DFT results

Formula; Case; Theory; Remark; Result
amorphous In-Ga-Zn oxide (In:Ga:Zn = 10:1:1); "In atom (neighbours O at 2.09, 2.10, 2.13, 2.26 and 2.27 Å; nearest metal In at 3.23 Å; 2.27 Å from the defect) at an O vacancy (charge +1; the missing O was bonded to 3 In; nearest metals In at 2.0 Å, In at 2.2 Å, In at 2.3 Å, In at 3.1 Å and In at 3.6 Å)"; LAK on r2SCAN geometries; "not checked against measurements; a learned potential made the glass; it may ionize in a larger cell; the isotropic part lacks core polarization; this form is never the stable one in HSE06"; "isotropic ¹¹⁵In hyperfine coupling 243 MHz; principal ¹¹⁵In hyperfine value (smallest in size) 228 MHz; principal ¹¹⁵In hyperfine value (middle in size) 230 MHz; principal ¹¹⁵In hyperfine value (largest in size) 270 MHz"
β-Si3N4(0001) with 6.0 NH2 and 6.0 NH per nm²; "etch step (*N)2SiF2 + COF2(g) → (*N)SiF3 + *N(COF) (COF2 breaking the Si-N back bond; once the site has reacted with 1 HF; the site also has a dative bond to *NH2), 1.50 nm² cell"; rev-vdW-DF2//r2SCAN+rVV10; not checked against measurements; "adsorption energy before reaction (negative if bound) -0.40 eV; reaction energy (from the separated reactants to the product) 0.04 eV"
clean cobalt (0001) surface; "reaction Hf(NMe2)4 → Hf(NMe2)3* + NMe2* (Hf(NMe2)4 = tetrakis(dimethylamido)hafnium) at a full inhibitor layer of (dimethylamino)trimethylsilane (bound by SiMe3(NMe2) → SiC5H14N* + ½ H2; 2.0 per nm²), less one molecule per cell,, supercell area of 1.47 nm²"; optB88-vdW//r2SCAN+rVV10; "not checked against measurements; an unconfirmed saddle; the inhibitors move aside, over an unknown barrier"; transition-state energy (relative to the separated reactants) -1.53 eV
gas-phase reaction Ca(tfac)2 → Ca(tfac) + tfac; tfac: trifluoroacetylacetonato; PBE0-D3(BJ); -; "Ca-O distance to the leaving ligand in the reactant 2.226 Å; total Wiberg-Mayer bond order to the leaving ligand 0.32; Bader charge on the leaving ligand in the reactant -0.84 e; electronic dissociation energy to unrelaxed fragments 578 kJ/mol"
amorphous Ga2O3 (a-Ga2O3); "Ga atom (bonded to 4 O; 3.21 Å from the defect) at an O vacancy holding one H (charge -1; as H on metal; the missing O was bonded to 3 Ga; nearest metals Ga at 1.6 Å, Ga at 1.9 Å, Ga at 2.4 Å, Ga at 3.2 Å and Ga at 3.5 Å)"; HSE06 on r2SCAN geometries; "such values missed their lab check; a learned potential made the glass; metals trap two of the electrons, and in HSE06 such forms are almost never as stable as charge +1"; quadrupole coupling C_Q of ⁷¹Ga 10.8 MHz
Sc at the Σ9 symmetric tilt GB in fcc Cu with boundary plane (221) and tilt axis [1-10]; substitutional solute on the Cu site, 1.3 atoms nm⁻²; LAK + Landauer transport; "the same calculation in r2SCAN missed its lab check on pure metals' clean boundaries; may not be converged"; "specific resistance added to the clean boundary's 0.066 fΩ m²; specific resistance 0.321 fΩ m²; mean electron reflection probability 26.7 %; Landauer conductance per area 0.8338 ×10¹⁵ S/m²"
amorphous In2O3 (a-In2O3); In atom (bonded to 5 O at 2.04 to 2.24 Å), pristine, quenched model 1; LAK on r2SCAN geometries; "such values missed their lab check, which had only other elements; a learned potential made the glass"; quadrupole coupling C_Q of ¹¹⁵In 301 MHz
gas-phase CHClI2 fragmenting into CHClI and atomic iodine; -; ωB97M-V//ωB97X-D3(BJ); not checked against measurements; bond dissociation energy at 0 K 1.82 eV
a free-standing (111) film of 5 cation layers cut from monoclinic (P21/c) Hf0.5Zr0.5O2; Hf and Zr in alternate planes, with 1 × (3 O replaced by 2 N) on each face per 49 Å² cell; LDA on r2SCAN+rVV10 geometries; not checked against measurements; "surface energy (mean of both faces, relative to the crystal and free NH3 and H2O at 0 K) 3.27 J/m²; energy relative to the bulk monoclinic (P21/c) phase and free NH3 and H2O at 0 K 998.7 meV per cation; energy change from the bare film (per 3 O replaced by 2 N, taking up NH3 and giving off H2O, negative if favorable) 5.160 eV; magnitude of the difference between its faces' vacuum levels 0.09 eV"
the reaction cyclo[C(CH2CH3)(SiCl)CHCHCHCH]* → (EtCp)* + SiCl* on Ni/Si-terminated NiSi(010) (axes b < a < c); -; harmonic transition-state theory on r2SCAN+rVV10//rev-vdW-DF2; the same calculation in rev-vdW-DF2 missed its lab check on barriers; "log10 of the forward rate constant in s⁻¹ (200 °C) 4.3; log10 of the forward rate constant in s⁻¹ (300 °C) 5.8; log10 of the forward rate constant in s⁻¹ (400 °C) 6.9; log10 of the backward rate constant in s⁻¹ (300 °C, per site at unit coverages) 0.7"
the aqueous cleavage of the Si-Ge bond of SiH(OH)2-GeH3 (a cluster model of SiGe) by HF; 3 further explicit waters, etchant at 1 mol/L, associative path; PBE0-D3(BJ)/SMD//B3LYP-D4; this method missed its lab check; "Gibbs energy of the reactant complex relative to the separated reactants (25 °C) 14.7 kJ/mol; Gibbs energy of the first transition state relative to the separated reactants (Si-F forms and 2 H transfers, 25 °C) 51.8 kJ/mol; Gibbs energy of the first intermediate relative to the separated reactants (adduct, 25 °C) 47.3 kJ/mol; Gibbs energy of the second transition state relative to the separated reactants (Si-Ge breaks, 25 °C) 56.2 kJ/mol; Gibbs energy of the second intermediate relative to the separated reactants (with the bond broken and a new group on the center, 25 °C) 31.9 kJ/mol; Gibbs energy of the product complex relative to the separated reactants (25 °C) -88.9 kJ/mol"
gas-phase cleavage of the parent ion BH3(PH3)⁺ into the fragment ion BH2(PH3)⁺ and atomic H; -; ωB97M-V//ωB97X-D3(BJ); not checked against measurements; dissociation energy at 0 K 1.07 eV
low-density amorphous InGaZnO4 (5.24 g/cm³); 96 O atoms, pristine, quenched model 4; HSE06 on r2SCAN geometries; "such values missed their lab check; a learned potential made the glass"; "mean size of the quadrupole coupling C_Q of ¹⁷O (over all) 4.45 MHz; mean size of the quadrupole coupling C_Q of ¹⁷O (over the 69 bonded to 3 metals) 5.17 MHz; mean size of the quadrupole coupling C_Q of ¹⁷O (over the 27 bonded to 4 metals) 2.58 MHz"
the gas-phase dissociative ionization e⁻ + SiF4(NH3) → SiF4⁺ + NH3 + 2 e⁻; -; PBE0-D3(BJ)//ωB97X-D3(BJ); not checked against measurements; thermochemical threshold energy at 0 K 15.30 eV
the aqueous oxidation of the Si-H bond of Si-H at a corner of a ten-atom cage cut from silicon and capped with H, as on a (111) face (a cluster model of silicon) by H2O2; 3 further explicit waters, etchant at 1 mol/L, an alternative to the lowest path found, one-step oxidation; r2SCAN-D4/SMD//B3LYP-D4; this method missed its lab check; Gibbs energy barrier at 25 °C (largest rise from the reactants or any minimum reached first) 92.3 kJ/mol
Mg1 O1; oxygen-site fluorine (F_O), charge state +1, free-carrier scattering neglected, defect concentration 1 × 10²⁰ cm⁻³; r2SCAN + T-matrix and Boltzmann transport; "this method missed its lab check on dopants that give free carriers; the defect's scattering is probably a little low"; "mean phonon-defect scattering rate from the force-constant change alone (2 THz) 0.26 ns⁻¹; mean phonon-defect scattering rate from the force-constant change alone (3 THz) 1.3 ns⁻¹; mean phonon-defect scattering rate from the force-constant change alone (4 THz) 3.4 ns⁻¹; mean phonon-defect scattering rate from the force-constant change alone (6 THz) 11 ns⁻¹; mean phonon-defect scattering rate from the force-constant change alone (8 THz) 53 ns⁻¹; mean phonon-defect scattering rate from the force-constant change alone (12 THz) 94 ns⁻¹"